Calculated properties

Calculations on the (0001) surface of InMoO4 in P-3m1 (ending in half a plane of In over O) with r²SCAN+U yield an outward relaxation of surface In atoms relative to the slab center of -0.29 angstrom.
With r²SCAN with HSE06 band edges, we obtain for Te on Sb's site in SrAl2Sb2O7 in R32 a (+1/0) level relative to the valence band maximum of 3.17 eV, a (+1/0) level's depth below the conduction band minimum of 1.21 eV, a (0/-1) level relative to the valence band maximum of 3.59 eV, a (0/-1) level's depth below the conduction band minimum of 0.78 eV, a (-1/-2) level relative to the valence band maximum of 3.95 eV and a (-1/-2) level's depth below the conduction band minimum of 0.42 eV.